Simulation summary

Within optB88-vdW//rev-vdW-DF2, the reaction (EtCp)* → cyclo[C(CHCH3)CHCHCHCH]* + H* on Ru(10-11) (remark: the same calculation in rev-vdW-DF2 missed its lab check) is found to have a forward barrier E_a,fwd, referenced to the adsorbed reactant of 0.07 eV.
Within r²SCAN+rVV10//rev-vdW-DF2, SiHN(CH3)2* → N(CH3)2* + SiH* on Mo(111) (remark: the same calculation in rev-vdW-DF2 missed its lab check) is found to have a forward barrier E_a,fwd, referenced to the adsorbed reactant of 0.56 eV.
Within rev-vdW-DF2, the reaction cyclo[CH(SiCl)CHCHCHCH]* → (Cp)* + SiCl* on Si/Ti-terminated C54-TiSi2(131) (axes a < b < c) (remark: this method missed its lab check; an earlier saddle may be higher) is found to have a forward barrier E_a,fwd, referenced to the adsorbed reactant of 0.18 eV.
loss of a C atom from CNH* to the W(110) surface, leaving NH* + C* was studied in optB88-vdW//rev-vdW-DF2 (remark: the same calculation in rev-vdW-DF2 missed its lab check), where its forward barrier E_a,fwd, referenced to the adsorbed reactant equals 0.87 eV.